With DFT-r2SCAN, we obtain for MoReS2Te2 (110) in Imm2, #44 (thickness t = 5.0 Å) a vacuum work function of 4.68 eV.
Calculations on the (11-20) surface of Ag3Cu in P-6m2 (8.4 Å film) with DFT (LDA) yield a vacuum work function of 4.63 eV.
Calculations on a (110) slab of Ti5Ru3 intermetallic in P4/mmm, #123 (thickness t = 6.5 Å) with SOGGA yield a vacuum work function of 4.33 eV.
Calculations on the (11-20) surface of Ni2AgCuAl6 in P3m1 (6.2 Å film) with DFT-HSE06 yield a vacuum work function of 4.61 eV.
With r2SCAN+SOC, we obtain for a (010) slab of Ba3Ag2Sn2 intermetallic in C2/m, #12 (thickness t = 9.9 Å) a vacuum work function of 2.59 eV.
With DFT-r2SCAN, we obtain for the (11-20) surface of ScTaN2 in P63/mmc (7.6 Å film) a vacuum work function of 3.56 eV.
Calculations on a (110) slab of Zr2Al3 intermetallic in P4/m, #83 (thickness t = 4.7 Å) with DFT-PBEsol yield a vacuum work function of 3.69 eV.
Calculations on Rb3O4F (110) in I4/mmm, #139 (thickness t = 11.4 Å) with DFT-PBEsol yield a vacuum work function of 3.67 eV.
Calculations on a (10-10) slab of tantalum chromium nitride (TaCrN) in P31m, #157 (thickness t = 17.5 Å) with DFT (LDA) yield a vacuum work function of 3.93 eV.
Calculations on a (010) slab of Ru5Pt2 intermetallic in Immm, #71 (thickness t = 9.5 Å) with r2SCAN+SOC yield a vacuum work function of 5.05 eV.
With DFT-PBEsol, we obtain for ordered InP0.5As0.5 (110) in P4/mmm, #123 (thickness t = 11.1 Å) a vacuum work function of 4.66 eV.
With DFT-r2SCAN, we obtain for the (010) surface of Zr2Ru3PdSi3 in Amm2 (10.9 Å film) a vacuum work function of 3.73 eV.
With DFT-r2SCAN, we obtain for the (100) surface of ZrCuSiP in P4/nmm (5.3 Å film) a vacuum work function of 4.72 eV.
With DFT-r2SCAN, we obtain for the (11-20) surface of CaLaRh4In2 in P-6m2 (9.1 Å film) a vacuum work function of 3.43 eV.
Calculations on a (110) slab of Mg4La2PtAg intermetallic in Amm2, #38 (thickness t = 7.8 Å) with r2SCAN+D3(BJ) yield a vacuum work function of 3.46 eV.
With DFT-r2SCAN, we obtain for the (100) surface of EuZn2Sn2 in P4/nmm (6.8 Å film) a vacuum work function of 4.13 eV.
Calculations on a sheet of Si2Te3 with WC (remark: doubtful) yield a vacuum work function of 4.72 eV.
With DFT-r2SCAN, we obtain for a (110) slab of Nb8Rh intermetallic in I4/mmm, #139 (thickness t = 6.8 Å) a vacuum work function of 4.61 eV.
With DFT-r2SCAN, we obtain for YNiSiN (100) in P4/nmm, #129 (thickness t = 5.4 Å) a vacuum work function of 3.44 eV.
With DFT-r2SCAN, we obtain for the (110) surface of TiV2Cr in P4/mmm (8.3 Å film) a vacuum work function of 4.60 eV.
Calculations on a (001) slab of CrIr2 intermetallic in Cmcm, #63 (thickness t = 4.2 Å) with DFT-PBEsol yield a vacuum work function of 5.20 eV.
Calculations on a (110) surface slab of Y3Zn2Ga intermetallic (~8 Å thick, outermost Ga replaced by Al) with DFT-HSE06 yield a vacuum work function of 3.74 eV.
With DFT-PBEsol, we obtain for a (100) surface slab of copper bismuth oxide (CuBiO3) (approximately 10 Å thick, indexed in the unit cell of the ordered structure) a vacuum work function of 5.33 eV.
Calculations on a (110) slab of Zr2Co2Sn intermetallic in Cmmm, #65 (thickness t = 7.4 Å) with DFT (LDA) yield a vacuum work function of 3.86 eV.